Computed values

crystal	space group	theory	result
InBa2O3Cl	P4/nmm	r2SCAN+rVV10	heat of formation -2.66 eV per atom
CrLaSbO6	C2/c	r2SCAN+U	volume per atom 13.3 Å3/atom